First-principles data

With DD-PBE0 on HSE06 geometries, we obtain for F on O's site next to In on Hf's site in monoclinic HfO2 (P21/c) (charge -1, spin 1/2, on the O site with 3 Hf at a mean 2.08 Å, about C1 symmetry, nucleus: O with 3 Hf at 2.07 to 2.19 Å and 1 In at 2.41 Å, 2.41 Å from the atom with the most spin) (remark: this charge is never the stable one) an isotropic ¹⁷O hyperfine coupling a of -77.1 MHz, an axial ¹⁷O hyperfine coupling b (A∥ = a + 2b) of -3.48 MHz, a quadrupole coupling eQVzz/h of ¹⁷O of -0.99 MHz and a net spin on the atom (in its Voronoi cell) of 0.053 electrons.

With PBEsol, we obtain for B diffusion along the Σ5(210)[001] STGB in fcc Cu (remark: the same calculation in r2SCAN missed its lab check; may depend on the cell's width) an activation energy including any defect formation (along [1-20]) of 1.54 eV, an activation energy in the easiest direction minus the bulk's of 0.09 eV and an activation energy in the easiest direction minus the bulk's, plus the segregation energy of -1.59 eV.

Calculations on a missing hafnium atom neighboring a substitutional tantalum impurity at the hafnium site in HfZrO4 (No. 7) (polar orthorhombic phase, Hf and Zr in alternate (001) planes, charge -1, atom: Hf with 6 O at 2.01 to 2.22 Å, 3.9 Å from the defect) with r2SCAN yield a Bader charge of Hf (ground state) of 2.61 e and a change in the Bader charge of Hf (from the perfect crystal) of -0.05 e.

With HISS, we obtain for an O vacancy plus Cl close to the interface between monoclinic-phase HfO2(001) and amorphous SiO2 (z = 0.7 Å into m-HfO2, with z = 0 at interface 1) (remark: one site in one model; the defect moves or rebonds away from this site; the same calculation in HSE06 missed its lab check) a transition level above valence band of monoclinic HfO2 (+1/0) of 5.96 eV.

With r2SCAN+rVV10, we obtain for MoO2Cl2 on a fluorinated rutile GeO2(110) slab with 5.6 terminal and 5.6 bridging F per square nanometre (coverage 0.93 per nm², reacted: MoO2FCl2 (with F from the surface, on Ge)) (remark: not checked against measurements; depends on the slab's thickness; other products may be lower) a reactive adsorption energy from the gas (negative if exothermic) of -0.67 eV.

Calculations on an O atom (bonded to 1 In and 3 Zn; 3.65 Å from the defect) at interstitial H (charge +1; as a hydroxyl; nearest metals Zn at 2.5 Å, Zn at 2.5 Å, Zn at 2.7 Å, Zn at 2.7 Å and In at 2.8 Å) in a-In-Zn-O (cation ratio In:Zn = 1:2) with r2SCAN (remark: such values missed their lab check; a learned potential made the glass) yield a quadrupole coupling C_Q of ¹⁷O of -2.23 MHz and a field-gradient asymmetry η of 0.65.

With r2SCAN-D4/SMD//B3LYP-D4, we obtain for H3O⁺-assisted acid hydrolysis of the Ge-Ge σ bond in GeH(GeH3)(OH)-GeH3 in water (cluster model of germanium) (3 extra explicit H2O, [etchant] = 1 M, direct route, no adduct) (remark: this method missed its lab check; probably too high, as the hydronium must stay beside the bond) a Gibbs energy of the reactant complex relative to the separated reactants (25 °C) of 18.5 kJ/mol, a Gibbs energy of the transition state relative to the separated reactants (Ge-O forms, Ge-Ge breaks and H transfer, 25 °C) of 165.5 kJ/mol and a Gibbs energy of the product complex relative to the separated reactants (25 °C) of 23.2 kJ/mol.

Calculations on a perovskite BaTiO3 supercell of 8 formula units with 1 Ti replaced by Ga and 1 H added interstitially (zero-stress geometry in P1, lowest-energy atomic arrangement found, axes chosen so that apc ≤ bpc ≤ cpc) with PBEsol on r2SCAN+rVV10 geometries (remark: not checked against measurements) yield a mean Born effective charge of H along a of 0.50 e, a mean Born effective charge of H along b of 0.48 e and a mean Born effective charge of H along c of 0.71 e.

With RPBE, we obtain for a normal Si-O bond in the near-interface region of the SiO2/4H-SiC(11-20) stack (0.2 Å into the 4H-SiC from interface 1, total charge 0, reaction: Si-O + H2O → Si-OH + H-O) (remark: one path at one site in one model; may include a change elsewhere in the stack; not checked against measurements) an energy of the initial state relative to the neutral site alone and H2O in the gas of 0.36 eV and an energy of the transition state relative to the neutral site alone and H2O in the gas of 3.91 eV.

With rev-vdW-DF2, we obtain for the band of the rock of SnH2 bonded to Ge (mixed with the torsion of SnH2 bonded to Ge; one mode per cell) at the reacting site after the step SnH4(g) → SnH3* + H* (at neighbouring atoms of two dimers in one row (bare Si and bare Ge)) on silicon (001) (clean, 2x1 reconstruction) (cell covering 2.4 square nanometres) (remark: the product may have lower forms) a harmonic wavenumber of 366 cm-1.

With optB88-vdW//rev-vdW-DF2, we obtain for Mo(CH2CHCH2)4 on O-precovered Mo(110) (9.1 O/nm²) (1.75 nm² of surface per periodic cell) (remark: the same calculation in rev-vdW-DF2 missed its lab check on clean surfaces) an adsorption energy (negative if bound) of -1.39 eV.

With HSE06, we obtain for Ga on Al's site next to Li on Al's site in wurtzite AlN (P63mc) (charge 0, spin 1, about Cs symmetry, nucleus: N with 2 Al at 1.89 Å, 1 Ga at 1.93 Å and 1 Li at 2.27 Å, 3.46 Å from the atom with the most spin) a principal ¹⁴N hyperfine value (smallest in size) of -5.38 MHz, a principal ¹⁴N hyperfine value (middle in size) of -6.12 MHz, a principal ¹⁴N hyperfine value (largest in size) of 45.4 MHz and a core-polarization part of the isotropic ¹⁴N hyperfine coupling of -17.1 MHz.

Calculations on a substitutional gallium impurity at the silicon site in Ti5Si3 (No. 193) with optB86b-vdW on r2SCAN geometries (remark: not checked against measurements) yield a solution energy (against bulk Ga and bulk Si) of 0.87 eV.

Calculations on an O atom (bonded to 3 In and 1 Zn; 3.41 Å from the defect) at interstitial H (charge -1; as a hydroxyl; nearest metals In at 2.6 Å, In at 2.6 Å, In at 2.7 Å, Zn at 2.9 Å and In at 2.9 Å) in amorphous In-Zn oxide (In:Zn = 5:1) with HSE06 on r2SCAN geometries (remark: such values missed their lab check; a learned potential made the glass; it may ionize in a larger cell; metals trap two of the electrons, and in HSE06 such forms are almost never as stable as charge +1; includes a lasting rearrangement of the glass) yield a quadrupole coupling C_Q of ¹⁷O of 3.13 MHz.

With DD-RSH-CAM, we obtain for a copper interstitial defect in luzonite Ga3AlAs4 (ordered alloy) (remark: a lower state may be missing; the guest may have taken a host atom's site; less sure for a partly filled d or f shell; this method missed its lab check) a transition level above valence band (+1/-1) of 1.73 eV and a transition level below conduction band (+1/-1) of 0.16 eV.

Calculations on zirconium atoms randomly occupying aluminum lattice sites in NiAl (No. 221) (11.8 defects per 100 lattice sites, i.e. 24% of the Al sublattice, static lattice, directionally averaged) with PBEsol + Kubo-Greenwood yield a residual resistivity of 91.4 μΩ cm and a residual resistivity per defect concentration of 7.8 μΩ cm per % of sites.